Calculated properties

WC predicts that KNa2Ga3Te6 [C2/m] has a mean atomic volume of 29 Å3/atom. r²SCAN+D3(BJ) gives a neutral O interstitial in AlBNP [R3m] (64-atom cell) a greatest distance moved by any host atom of 0.451 Å. GGA-PBEsol predicts that neutral aluminum on the rhodium site (AlRh) in RhPdCuAl [F-43m] (32-atom supercell, referenced to the pure elements) has a formation energy of 0.9 eV. N12 predicts that In5GaP2Sb4 [Cm] has a mean atomic volume of 30 Å3/atom. r²SCAN gives a neutral tin vacancy (VSn) (site 3 of 3) in Sn3Si4Ge7 [Imm2] (supercell of 28 atoms) an avg. 1NN radial relaxation around the defect (+ outward, − inward) of -0.183 Å and a greatest distance moved by any host atom of 0.330 Å. PBEsol+DMFT predicts that Zr2TiVS8 [P2/m] (remark: doubtful: differences from other cells or methods may come from unequal k-meshes, smearings or other settings) has a max. long-lived d moment (PM state) of 1.059 Bohr magnetons and a max. d-shell μ_inst of 1.925 Bohr magnetons. PBEsol+DMFT predicts that phosphorus on the oxygen site (PO) (next to 1 Ru) in K2NiF4-type Sr2RuO4 (1 out of 20) has a max. long-lived d moment (PM state) of 1.196 Bohr magnetons and a max. d-shell μ_inst of 1.879 Bohr magnetons. r²SCAN gives Ba2CdPoO6 [Fm-3m] a calculated largest spacing between adjacent energy levels near the Fermi level of 1.805 eV and a calculated electronic gap between occupied and empty levels of 0.219 eV. r²SCAN+D3(BJ) gives a neutral sulfur vacancy (VS) (site 3 of 3) in In4Ga4S3Se5 [P3m1] (supercell of 48 atoms) a calculated largest spacing between adjacent energy levels near the Fermi level of 0.865 eV and a calculated electronic gap between occupied and empty levels of 0.865 eV. vdW-DF-cx gives Nb3V2C2N3 [P3m1] a DOS within ~0.4 eV of E_F of 0.540 states/eV per atom. DFT-LDA predicts that a neutral carbon vacancy (VC) (site 5 of 7) in Hf3TaNb3C7 [Cm] (supercell of 42 atoms) has a DOS within ~0.4 eV of E_F of 0.278 states/eV per atom. rVV10 gives neutral molybdenum on the tellurium site (MoTe) (site 1 of 3) in Mo2STe3 [P-6m2] (supercell of 48 atoms) (remark: doubtful: the moment doesn't fit the electron count, so bands are partly filled on this k-mesh) a cell spin magnetic moment of 0.613 Bohr magnetons and a largest atomic spin magnetic moment of 0.115 Bohr magnetons. MACE-MPA-0 (machine-learned potential) gives MgLaPtIn3 [Pmma] a mean atomic volume of 24 Å3/atom. HSE gives Sc substituting for Sr in SrCa3O4 [Pm-3m] (1 in 4) (remark: doubtful) a cell spin magnetic moment of 0.249 Bohr magnetons and a largest atomic spin magnetic moment of 0.071 Bohr magnetons. HSE predicts that ScZn2BiO6 [R3] has a calculated electronic gap between occupied and empty levels of 2.922 eV. r²SCAN predicts that gold on the magnesium site (AuMg) (site 2 of 3) in Mg3HgZn2S6 [Cm] (1 out of 9) has a substitutional energy of 4.5 eV. r²SCAN+D3(BJ)+SOC predicts that neutral platinum on the gallium site (PtGa) (5-fold site) in SrPtGa6 [P4/mmm] (supercell of 32 atoms) has a DOS within ~0.4 eV of E_F of 0.316 states/eV per atom. r²SCAN+D3(BJ) predicts that strontium on the magnesium site (SrMg) in Mg2RuH4 [Cmcm] (1 out of 16) has a substitutional energy of 0.2 eV. r²SCAN predicts that the (100) surface of PtNi3 [I4/mmm] (3.6 Å film) has a total magnetic moment per atom of 0.7 μB per atom. r²SCAN gives a freestanding sheet of PbZnO2 [P4mm] (1 layer thick) (remark: doubtful) a VBM depth below vacuum of 4.0 eV. HSE gives MgHg4Se3STe [C222_1] a calculated band-gap energy of 0.2 eV. r²SCAN predicts that indium on the tin site (InSn) in Ag2CuSn [Pmmn] (doped with 25% indium) has a lattice parameter along the a axis of 4.644 Å, a lattice constant b of 5.748 Å, a c-axis lattice parameter of 5.160 Å, an avg. dopant–NN distance (12 neighbors) of 2.904 Å and a ΔV/V (per-atom volumes) of -0.551 %. vdW-DF-cx predicts that the (11-20) surface plane of Pb2CdSnSe4 [R3m] (10.5 Å thick film) (remark: doubtful: it includes the strain energy of another functional's geometry) has a γ_surf of 0.5 J m-2. GGA-PBEsol gives silver on the gold site (AgAu) (8-fold site) in MgAu6 [P4/mmm] (1 out of 24) a DOS within ~0.4 eV of E_F of 0.277 states/eV per atom. HSE predicts that W [Im-3m] has a DOS within ~0.4 eV of E_F of 0.338 states/eV per atom. GGA-PBEsol gives SrCd6Zn2Ag2 [Amm2] a transverse wave speed c_T in a polycrystalline solid of 1.500 km s⁻¹ and a Debye temperature derived from elastic moduli of 182.3 K. r²SCAN+rVV10 predicts that the (110) surface plane of Rb2KCoH6 [Fm-3m] (5.9 Å thick film) has a VBM depth below vacuum of 2.5 eV. r²SCAN gives a neutral magnesium vacancy (VMg) (site 4 of 4) in Mg9In2Sn [P4/mmm] (24-atom supercell, referenced to the pure elements) a formation energy of 0.7 eV. DFT-LDA gives the (010) surface plane of Hf2CoAu [P2_1/m] (8.3 Å thick film) (remark: doubtful: it includes the strain energy of another functional's geometry) a γ_surf of 2.4 J m-2. r²SCAN+rVV10 gives tellurium on the sulfur site (TeS) (site 2 of 2) in Ge3S2Se [P2_1/m] (1 out of 8) a lattice parameter along the a axis of 5.824 Å, a lattice constant b of 3.705 Å, a c-axis lattice parameter of 12.57 Å, an avg. dopant–NN distance (3 neighbors) of 2.761 Å and a ΔV/V (per-atom volumes) of 3.142 %. HSEsol gives vanadium on the molybdenum site in MoNiP [Pnma] (1 out of 8) a DOS within ~0.4 eV of E_F of 0.403 states/eV per atom, a degree of spin polarisation around E_F of 7.60 %, a cell spin magnetic moment of 4.384 Bohr magnetons and a largest atomic spin magnetic moment of 1.647 Bohr magnetons. HSE gives neutral boron in an interstitial position (B_i) in YCuSi [Pmmm] (supercell of 24 atoms) a DOS within ~0.4 eV of E_F of 0.366 states/eV per atom.